DFT results

Compound  Space group  Case  Functional  Remark  Result
gas-phase dissociative electron attachment e⁻ + RuCpCl(CO)2 → RuCp(CO)2⁻ + Cl  -  -  r2SCAN-D4//ωB97X-D3(BJ)  not checked against measurements  thermochemical reaction threshold ΔE(0 K) 1.46 eV
gaseous AlMe2(NSi2H6)⁻  -  doublet, anion of: (disilylamido)dimethylaluminium  ωB97X-D3(BJ)  -  ZPVE 3.479 eV
α-cristobalite SiO2(101) with 4.9 F per nm²  -  etch step (*O)3SiF + Cl(g) → (*O)2SiClF + *O• (Cl• breaking the Si-O back bond, from the Si side), 1.63 nm² cell  transition-state theory on HSE06-D3(BJ)//r2SCAN+rVV10 with a ωB97M-V cluster correction  r2SCAN+rVV10 missed its lab check on barriers; a lower path may exist; semilocal DFT tends to lower or remove radicals' barriers; without the halogen atom's spin-orbit coupling  decadic logarithm of the barrier-crossing frequency per vacant site in s⁻¹ from the gas at 1 Torr and 25 °C -22.1; decadic logarithm of the barrier-crossing frequency per vacant site in s⁻¹ from the gas at 1 Torr and 250 °C -10.7; decadic logarithm of the barrier-crossing frequency per vacant site in s⁻¹ from the gas at 1 Torr and 600 °C -4.6
amorphous In-Ga-Zn oxide (In:Ga:Zn = 3:1:2)  -  O atom (of a hydroxyl; neighbours Zn at 1.99 Å (which has 5 O), In at 2.21 Å (6 O), In at 2.45 Å (6 O); H at 0.967 Å; 0.97 Å from the defect) at interstitial H (charge +1; as a hydroxyl; nearest metals Zn at 2.5 Å, Ga at 2.5 Å, In at 2.6 Å, In at 2.8 Å and In at 2.9 Å), 1 eV broadening, energy scale calibrated to ZnO's measured peak  r2SCAN with half a core hole  such values missed their lab check; a learned potential made the glass  O K-edge absorption threshold (taken at a cross-section of 0.25 Mb) 533.63 eV; center of gravity of the O K-edge absorption from 528 to 548 eV 539.97 eV; O K-edge XAS peak position (1st of 4 peaks) 536.6 eV; E_peak (O K-edge XAS, 2nd of 4 peaks) 538.3 eV; E_peak (O K-edge absorption, peak 3 of 4) 544.9 eV; photon energy of the 4th of 4 absorption maxima at the oxygen K edge 547.0 eV
adsorbate-free amorphous HfO2  -  reaction [C4H9S]* + MoCl5 → Cl* + [C4H9S]MoCl4 at a full inhibitor layer of butanethiol (bound by BuSH → C4H9S* + H*; 0.8 per nm²), lateral cell area 1.19 nm², under 10 Pa of gas  transition-state theory on rev-vdW-DF2//r2SCAN+rVV10  not checked against measurements; one patch of a glass that a learned potential made; with estimated vibrations  log₁₀ of the net reaction rate per surface site (s⁻¹) at 250 °C, side reactions ignored 1.9; log₁₀ of the net reaction rate per surface site (s⁻¹) at 400 °C, side reactions ignored 3.9; log₁₀ of the net reaction rate per surface site (s⁻¹) at 550 °C, side reactions ignored 4.0
hexagonal Os (osmium)  P6_3/mmc  Co in solid solution  r2SCAN  this method missed its lab check on differences between solutes  activation energy for vacancy-mediated diffusion at equilibrium, referenced to the most stable site 5.98 eV
SiH2(NEt2)2 adsorbed on bare α-Al2O3(0001)  -  molecularly adsorbed at 0.73 per nm²  RPBE-D3//r2SCAN+rVV10  not checked against measurements; partly dissociated, with a bond stretched by over 18%  ΔE_ads (negative means binding) -3.15 eV
diamond cubic elemental silicon  -  complex formed by substitutional Pt and substitutional C, -1 charge state, S = 1/2, symmetry close to Cs  PBEsol on HSE06 geometries  -  combined contribution of all carbon atoms to the net spin magnetisation 0.02 electrons; combined contribution of all platinum atoms to the net spin magnetisation 0.14 electrons; combined contribution of all silicon atoms to the net spin magnetisation 0.84 electrons
hexagonal Zr (zirconium)  P6_3/mmc  W diffusion via vacancies, substituting for Zr, as a complex with a vacant Zr site  r2SCAN  this method missed its lab check on differences between solutes  activation energy of diffusion with equilibrium vacancies 2.98 eV; extrinsic diffusion activation energy (fixed vacancy concentration) 0.69 eV
amorphous InGaZnO4 (a-InGaZnO4)  -  O atom (bonded to 2 Ga and 1 Zn; 1.77 Å from the defect) at interstitial H (charge -1; as a hydroxyl; nearest metals Ga at 2.5 Å, Ga at 2.7 Å, In at 2.8 Å, Ga at 3.2 Å and Zn at 3.2 Å)  r2SCAN  such values missed their lab check; a learned potential made the glass; it may ionize in a larger cell; metals trap two of the electrons, and in HSE06 such forms are almost never as stable as charge +1; includes a lasting rearrangement of the glass  ¹⁷O NMR quadrupolar coupling parameter C_Q 3.20 MHz; η (EFG) 0.73
monoclinic (P21/c) ZrO2  -  clamped to the polar phase's (011) plane at -1% biaxial strain, in its own lowest orientation  HSE06 on r2SCAN+rVV10 geometries  not checked against measurements  calculated E_g 5.51 eV
hydrogen interstitial defect in amorphous In-Ga-Zn oxide of metal composition In:Ga:Zn = 1:3:6  -  154-atom cell, configuration 6, Fermi energy at the conduction band edge, ½H2 reference  HSE06 (relaxed in HSE06)  a learned potential made the glass; the activation energy is too high, to judge by measurements  E_form,min + E_mig (long-range), charge +1 0.47 eV
free-standing GeO2(110) thin film (rutile, P42/mnm, 2 cation layers)  -  bare surfaces  r2SCAN+rVV10  not checked against measurements  average bond length d_avg in cation layer 1 from the surface (mean of both sides of the slab) 1.872 Å
C40 vanadium disilicide  -  r2SCAN-optimized geometry  PBEsol + Boltzmann transport with a constant mean free path  the same calculation in r2SCAN missed its lab check  apparent carrier conc. n_Hall at 295 K (from magnitude of avg. R_H) 4.70 ×10²² cm⁻³; Hall mobility per nanometre of carrier mean free path (T = 295 K) 0.802 cm2/V·s
gas-phase SnF2(OH)⁺ production via e⁻ + SnF2(OH)2 → SnF2(OH)⁺ + OH + 2e⁻  -  -  r2SCAN-D4//ωB97X-D3(BJ)  not checked against measurements  thermochemical reaction threshold ΔE(0 K) 12.96 eV
aqueous-phase conversion of [Ge(OH)5]⁻ to [Ge(C4H4O6)(OH)3(H2O)]⁻ by C4H6O6 with release of H2O  -  ligand, in any protonation state: L-tartrate  ωB97M-V/SMD//B3LYP-D4 with no outer waters  not checked against measurements, and ωB97M-V/SMD's mean absolute error on binding constants is 8.1 log units  logarithmic equilibrium constant log K at 25 °C 9.3; ΔG°_rxn(25 °C) -53.4 kJ mol⁻¹